Simulation summary

According to r2SCAN+rVV10, Si2H6 on bare θ-TaN(0001) with an Ta outermost layer (non-dissociative adsorption, θ = 1.12 nm⁻²) (remark: partly dissociated, with a bond stretched by over 18%; the surface is metastable, as it has a lower form; at best metastable, as a reacted form is lower in r2SCAN+rVV10; some Bader basins are ill defined) has a net Bader charge of the adsorbate of -1.68 e.

At the rev-vdW-DF2 level, adsorbed CH3C(N)NCHO on Cu(111) shows a net Bader charge of the adsorbate of -1.04 e, a ΔΦ (after minus before adsorption) at one adsorbate per 0.9 nm² of -0.88 eV and a largest harmonic frequency of the adsorbed species of 3059 cm^-1.